We ran HSE on Ba2Pt2S [R-3m] and found that its computed band gap is 0.81 eV.
When NaMgSb [P4/nmm] is calculated with HSE, the computed band gap is 1.59 eV.
When NaLaO(OH)2 [P-1] is calculated with HSE, the computed band gap is 5.40 eV.
When S3O8 [P1] is calculated with HSE, the computed band gap is 6.16 eV.
We ran HSE on MgZn5O6 [P31m] and found that its computed band gap is 2.94 eV.
When LiCa2SiN3 [C2/m] is calculated with DD-r2SCANH, the computed band gap is 4.42 eV.
When TlInCl2 [Amm2] is calculated with r2SCAN+rVV10, the computed band gap is 1.72 eV.
When PbUO2F6 [R-3] is calculated with HSE, the computed band gap is 3.88 eV.
When PdGeS [P213] is calculated with r²SCAN, the computed band gap is 0.38 eV.
When MgCo3SiB [P-62m] (no spin) is calculated with r²SCAN, the computed band gap is 0.00 eV.
We ran r²SCAN on CaY2CBr4 [P-3m1] and found that its computed band gap is 1.34 eV.
When AgSiAs [R3m] is calculated with HSE, the computed band gap is 1.27 eV.